First-principles data

HfSeTe (P3m1), 2D form, 1 layer by PBE+D3(BJ) -> work function Φ 4.71 eV
CoNiAl2 (P2_1), (001) slab, 4.6 Å film by GGA-PBEsol -> work function Φ 4.41 eV
TiPdSi2 (Pmn2_1), (010) slab, 11.4 Å film by GGA-PBE -> work function Φ 4.54 eV
ZrVP (Pnma), (001) surface, 11.7 Å film by DFT-LDA -> work function Φ 3.60 eV